DFT results

* hexagonal Sn₃NiIr₂Sc₃ (P6̄2m), In replacing Sn, 16.7% In: r2SCAN+rVV10 density of states within about 0.4 eV of the Fermi level 0.377 states/eV per atom
* tetragonal InIr₂Hf (I4/mmm): DFT (r2SCAN) volume 16.9 Å³ per atom
* monoclinic SnPdSe₄ (C2/m), 2D form, 4 layers: r2SCAN+D3(BJ) cleavage energy 0.45 J/m²
* hexagonal Ir₃Ru₃V₂ (P6̄m2), Pt replacing Ir, 1 in 9: hybrid DFT (HSE06) density of states within about 0.4 eV of the Fermi level 0.703 states/eV per atom